When NiMn2N2 (I4/mmm) is calculated with DFT-r2SCAN, the site moments (Ni) is 0.13 μB.